Simulation summary

| crystal | symmetry | theory | result |
|---|---|---|---|
| Zr₇Co₂Pd₂ | Imm2, No. 44 | DFT (r2SCAN) | permittivity at 633 nm (ε1) -2.0; permittivity at 633 nm (ε2) 22 |
| RbMnPuS₃ | Cmcm, No. 63 | hybrid DFT (HSE06) | calculated least direct gap 2.32 eV |
| Ca₃Pd₇Au₂ | R3̄m, No. 166 | DFT (r2SCAN) | states at the Fermi level 0.46 per eV per atom |
| BaAcMnS4 | Cmcm | DFT (r2SCAN) | states at the Fermi level 0.13 per eV per atom |
| YGeSb | Cmcm, No. 63 | DFT (r2SCAN) | unscreened plasma energy of free electrons 5.10 eV; least unscreened plasma energy over polarisations 2.04 eV; lowest plasmon 15.36 eV; sunlight absorbed by an opaque piece 41 %; daylight through a 10 nm film 28 %; width of hyperbolic range 0.00 eV |
| Li₂BeBr₄ | I4̄2m, No. 121 | r2SCAN+rVV10 | calculated least direct gap 5.65 eV |
| NdMn₂Ge₂ | I4/mmm, No. 139 | DFT (r2SCAN) | mean Bader charge (Nd) 1.53 e; mean Bader charge (Mn) 0.43 e; mean Bader charge (Ge) -1.19 e |
| Sc₆RuZn₅ | Cmmm, No. 65 | DFT (r2SCAN) | formation energy -0.5 eV/atom |
| Cs₂Li₂CeO₄ | C2/m, No. 12 | DFT (r2SCAN) | hole mass (normal to the bc plane) 2.2 m_e; hole mass (along b) 8.0 m_e; hole mass (along c) 8.8 m_e |
| PtAu₂ | R3̄m, No. 166 | DFT (r2SCAN) | absorption of a small sphere in water (400 to 700 nm) 20 μm²/μm³; absorption of a small sphere in water (700 to 1350 nm) 4.2 μm²/μm³ |
| Ba₄ZrSe₆ | R3̄c, No. 167 | r2SCAN+rVV10 | bulk modulus 43 GPa |
| Sc₆Rh₇Al₁₆ | Fm3̄m, No. 225 | DFT (r2SCAN) | absorption of a small sphere in water (400 to 700 nm) 18 μm²/μm³; absorption of a small sphere in water (700 to 1350 nm) 6.7 μm²/μm³ |
| Cs₂MgSiS₄ | Fddd, No. 70 | r2SCAN+rVV10 | volume 31 Å³/atom |
| NaCuZrSe2S | C2/m | DFT (r2SCAN) | energy above hull 7 meV/atom; cohesive energy 4.41 eV/atom; density 4.78 g/cm³ |
| BaSr7Cu2Co6O24 | Amm2 | r2SCAN+U | nearest neighbours (Co–O) 1.83 Å; nearest neighbours (Cu–O) 1.94 Å; nearest neighbours (Sr–O) 2.60 Å; nearest neighbours (Ba–O) 2.76 Å |
| LaAuH | P4/nmm | DFT (r2SCAN) | unscreened plasma energy of free electrons 3.90 eV; lowest plasmon 11.41 eV; sunlight absorbed by an opaque piece 57 %; daylight through a 10 nm film 48 %; width of hyperbolic range 0.00 eV; mean interband ε2 from 800 to 2500 nm 11 |
| CsRbTl2Cl8 | I-4 | r2SCAN+rVV10 | energy above hull 35 meV/atom; cohesive energy 2.83 eV/atom; density 3.77 g/cm³; formation energy with spin-orbit coupling -1.423 eV/atom |
| Ag₃Cl₂F | I4/mmm, No. 139 | r2SCAN+SOC | valence spin splitting 0.00 meV; valence spin splitting coefficient α 0.00 eV Å; conduction spin splitting 0.00 meV; conduction spin splitting coefficient α 0.00 eV Å |
| MgAg₂ | Cmcm, No. 63 | DFT (r2SCAN) | absorption of a small sphere in water (400 to 700 nm) 24 μm²/μm³; absorption of a small sphere in water (700 to 1350 nm) 0.85 μm²/μm³ |
| Eu₂PuMoO₆ | C2/m, No. 12 | hybrid DFT (HSE06) | calculated band gap 0.1 eV |
| La₂PdCu₆Al₃ | P2/m, No. 10 | DFT (r2SCAN) | formation energy -0.4 eV/atom |
| PdAg₁₂Au₃ | P4/mmm, No. 123 | DFT (r2SCAN) | interband ε2 (0.5 eV) 76; interband ε2 (0.75 eV) 32; interband ε2 (1 eV) 12; interband ε2 (1.25 eV) 5.4; interband ε2 (1.5 eV) 3.2; interband ε2 (2 eV) 3.2 |
| PbCuCo₂F₈ | Cmmm, No. 65 | r2SCAN+U | field gradient Vzz (Pb) 14.7 ×10²¹ V/m²; field gradient's asymmetry (Pb) 0.73; field gradient Vzz (Cu) -24.8 ×10²¹ V/m²; field gradient's asymmetry (Cu) 0.07; quadrupole coupling size (Cu) 132 MHz; highest NQR line (Cu) 65.9 MHz |
| C4H14F2N2O10P2U2 | P-1 | r2SCAN+rVV10 | effective density of valence states at 300 K 1.1e+21 per cm³; distance to the next valence band 0.00 eV |
| K₂Ge₃Br₈ | C2/m, No. 12 | r2SCAN+rVV10 | electrons per atom (filled shells, K 3p) 6.0; band centre from the valence band top (filled shells, K 3p) -12.68 eV; electrons per atom (filled shells, Ge 4s) 2.0; band centre from the valence band top (filled shells, Ge 4s) -5.94 eV; electrons per atom (filled shells, Ge 4p) 1.6; electrons per atom (filled shells, Br 4p) 5.4 |
| YAg₆Zn₆ | Immm, No. 71 | DFT (r2SCAN) | states at the Fermi level per eV per atom of its element (Y 4d) 1.23; states at the Fermi level per eV per atom of its element (Ag 4d) 0.048; states at the Fermi level per eV per atom of its element (Zn 3d) 0.007 |
| Mn₂AgAu₆ | C2/m, No. 12 | DFT (r2SCAN) | mean Bader charge (Mn) 1.02 e; mean Bader charge (Ag) 0.07 e; mean Bader charge (Au) -0.35 e |
| PdThTe2 | P3m1 | r2SCAN+rVV10 | hole mass (in the ab plane) 1.5 m_e; hole mass (along c) 0.50 m_e |
| Sc₂RuGe₂ | C2/m, No. 12 | DFT (r2SCAN) | interband ε2 (3 eV) 15; interband ε2 (5 eV) 9.5 |
| K₂Ca(SO₄)₂ | R3̄m, No. 166 | DFT (r2SCAN) | mean Bader basin volume (K) 17.2 Å³; mean Bader basin volume (Ca) 12.6 Å³; mean Bader basin volume (S) 3.4 Å³; mean Bader basin volume (O) 14.7 Å³ |
| BaCa₂Mg₂Ga₂ | R3̄m, No. 166 | DFT (r2SCAN) | formation energy -0.3 eV/atom |
| Zr4AgC3 | P63/mmc | DFT (r2SCAN) | reflectance (450 nm) 40 %; reflectance (550 nm) 42 %; reflectance (633 nm) 46 %; reflectance (650 nm) 47 % |